compound; space group; method; result
La3W2N6; #139; DFT (r2SCAN); volume 15 Å³ per atom
Ti2V2Zn; #139; DFT (r2SCAN); "interband ε2 (3 eV) 19; interband ε2 (5 eV) 6.3"
Rb3AmF8; #139; DFT (r2SCAN); energy of formation -3.1 eV per atom
Zr5SnP2; I4/mcm; DFT (r2SCAN); energy of formation -1.1 eV per atom